{"formula": "Y₃Ru₂Zn", "sg": "P4/mmm", "xc": "PET-OMat-S (machine-learned potential)", "min. optical phonon freq. at Γ (imag. as negative) [cm^-1]": 62.78}
{"formula": "ordered Zr₀.₂₅Ti₀.₇₅Se₂", "sg": "Cm", "xc": "GFN1-xTB (tight binding)", "isotropic shear modulus μ (Hill approximation) [GPa]": 20.66, "Hill-averaged Young's modulus [GPa]": 55.66, "highest Gamma-point phonon wavenumber of the calculated cell [cm^-1]": 248.9, "Poisson's ratio ν_H in the Hill approximation": 0.347, "speed of sound (longitudinal, polycrystalline) [km/s]": 3.812, "polycrystalline shear wave velocity [km/s]": 1.846}
{"formula": "HfCoGa₅", "sg": "P4/mmm", "xc": "LDA", "D(E) averaged from about 0.2 eV below to about 0.2 eV above E_F [states/eV per atom]": 0.366}
{"formula": "ZnSiN₂", "sg": "R-3m", "xc": "LDA", "min. optical phonon freq. at Γ (imag. as negative) [cm^-1]": 127.6}
{"formula": "In₂PbGeI₄Br₂", "sg": "Cm", "xc": "PBEsol", "average volume per atom [Å³ per atom]": 36.8}
{"formula": "Ge₃TeSe₈", "sg": "R-3m", "case": "using the Sn₃TeSe₈ cell parameters", "xc": "rVV10", "min. optical phonon freq. at Γ (imag. as negative) [cm^-1]": 49.17}
{"formula": "Sr₂InO₃F", "sg": "P4/nmm", "xc": "PBEsol", "min. optical phonon freq. at Γ (imag. as negative) [cm^-1]": -67.83, "average ε_∞": 3.620, "static refractive index n(0) averaged over directions": 1.903}
{"formula": "BaMgB₂O₅", "sg": "C2", "case": "(100) in-plane biaxial strain of -1%", "xc": "SevenNet-0+D3(BJ) (machine-learned potential)", "average volume per atom [Å³ per atom]": 13.0}
{"formula": "Au2AgIn2Sn", "sg": "P-4m2", "case": "-1.5% biaxial strain in the (001) plane", "xc": "HSE06", "remark": "without LO-TO splitting", "maximum zone-center phonon frequency (no LO-TO splitting) [cm^-1]": 149}
{"formula": "Ca2Mg3Pd2", "sg": "C2/m", "case": "+1% biaxial strain in the (001) plane", "xc": "r2SCAN", "maximum first-shell Ca–neighbour separation r_max [angstrom]": 3.778, "out-of-plane strain normal to (001) [%]": -0.968}
{"formula": "Mg3ZnO4", "sg": "Pmmm", "case": "+2.4% biaxial strain in the (001) plane, other dimensions held", "xc": "r2SCANh", "calculated E_gap [eV]": 4.40}
{"formula": "CaN2Cl2", "sg": "C2/m", "xc": "GW (G0W0 from PBEsol)", "calculated E_gap [eV]": 9.53}